First-principles data

formula, symmetry, functional, remark, volume [Å³ per atom]
In3BP3Sb, #38, r2SCAN+SOC, -, 23.7
AuZn5, #189, r²SCAN, -, 14.5
LaY2Cu, P4/mmm, LDA, doubtful: it relaxed to a cell whose proportions differ from the given one's by over 8%, 25.1
Ru2CoPtNi2Al6, #107, r²SCAN, -, 12.7
K2NaNbSe4, #121, HSE, -, 30.6
AgSnP, #160, HSE, -, 27.3
YZr3N4, Pm-3m, LDA, -, 12.0
RbSnAlF6, #1, r²SCAN, -, 15.6
MgAg6Al, #123, r2SCAN+D3(BJ), -, 16.6
full-Heusler Ba2AuSb, -, MS0, -, 35.1
AuInAt4, #82, PET-MAD-S 1.6 (machine-learned potential), -, 42.4
HfV3C4, Pm-3m, r2SCAN-L, -, 10.0